Formula; Case; Theory; Ge-N distance at the transition state (a bond that the reaction forms) [Å]; Ge-H distance at the transition state (a bond that the reaction forms) [Å]; N-H distance at the transition state (a bond that the reaction breaks) [Å]; Ge-Ge distance at the transition state (a bond that the reaction breaks) [Å]; Lower bound on the transition state's imaginary frequency [cm-1]
Ge(110) with a monolayer of H (one on each outermost Ge atom); etch step (*Ge)(*GeH)2GeH + NH3(g) → (*Ge)(*GeH)GeH(NH2) + *GeH2 (NH3 breaking the Ge-Ge chain bond), periodic slab with a lateral area of 1.36 nm²; r2SCAN+rVV10; 1.92; 1.69; 1.44; 3.64; 864